Computed values

rVV10 predicts that Zn3P2S8 (P-4n2) has a formation enthalpy of -0.49 eV per atom. vdW-DF2 predicts that CeNiC2 (No. 38) has a formation enthalpy of -0.27 eV per atom.